Compound, Symmetry, Case, Theory, Result
ZrTiNi₂H₆, #38, "u: 4.5, double counting: fixed, kelvin: 600", "PBEsol+DMFT at 600 K with U = 4.5 eV and a fixed double counting, paramagnetic", "paramagnet's gap by DMFT 0.0 eV; mass enhancement by DMFT 1.10; electronic heat capacity coefficient γ by DMFT, per formula unit 7.2 mJ/(mol K²); paramagnet's largest lasting local moment along one axis by DMFT 0.10 μB; largest instantaneous local moment along one axis by DMFT 1.62 μB"
La₂Mn₃Cu₉As₇, #174, -, "PBEsol+DMFT at 600 K with a fixed double counting, paramagnetic", paramagnet's gap by DMFT 0.0 eV; largest instantaneous local moment along one axis by DMFT 3.92 μB; paramagnet's largest lasting local moment along one axis by DMFT 3.82 μB